First-principles data

At the DD-RSH-CAM with spin-orbit coupling level, NbRhSn (F-43m) shows a theoretical lowest direct band-to-band transition energy minus band gap in DD-RSH-CAM of 0.08 eV.
At the DD-RSH-CAM with spin-orbit coupling level, ordered Cd0.2Zn0.8Te (I-4) shows a theoretical lowest direct band-to-band transition energy minus band gap in DD-RSH-CAM of 0.00 eV.